First-principles data

Compound; Symmetry; System; Functional; Remark; Result
Ga₂SeSi; I4̄2d, no. 122; -; vdW-DF3-opt1; doubtful: it includes the strain energy of another functional's geometry; formation energy -0.2 eV/atom
AlGeO₅Y; Pbam, no. 55; magnesium incorporated on the aluminum sublattice (MgAl), substitution level 1/4; PBEsol+SOC; -; "net spin moment of the cell 1 μB; largest spin moment on one atom 0.337 μB; largest orbital moment on one atom, in size 0.004 μB"
ordered In₀.₂₅Ga₀.₅Al₀.₂₅Sb; I4̄, no. 82; germanium incorporated on the aluminum sublattice (GeAl), substitution level 1/4; r2SCAN; -; "lattice constant a 6.285 Å; lattice constant c 12.45 Å; mean distance from the doped site to its 4 nearest neighbours 2.731 Å; change in volume per atom 0.703 %"
MgLa4Zn; P4/mmm; Ca substituting for Mg, 1 in 4; HSE06; -; density of states within about 0.4 eV of the Fermi level 1.030 states/eV per atom
Ti2Al3; -; (100) film, about 8 Å thick ({110} on the underlying cubic axes), with Ge for the outermost Al; LDA; -; density of states within about 0.2 eV of the Fermi level 0.810 states/eV per atom
Zr8ZnO9; R3; far pair; r2SCAN; -; density of states within about 0.4 eV of the Fermi level 0.364 states/eV per atom
Co₃Pt₅; P4/mmm, no. 123; palladium incorporated on the platinum sublattice (PdPt) (site 3 of 3), doped with 20% palladium; r2SCAN; -; "lattice constant a 2.704 Å; lattice constant c 15.11 Å; mean distance from the doped site to its 12 nearest neighbours 2.724 Å; change in volume per atom -0.352 %"
CoNb₆Rh; Pm3̄, no. 200; -; PET-OMat-S (machine-learned potential); -; "shear modulus (Hill average) 90.14 GPa; Young's modulus (Hill average) 233.6 GPa; elastic constant C11 387.0 GPa; elastic constant C12 92.66 GPa; elastic constant C44 64.20 GPa; Poisson's ratio (Hill average) 0.296"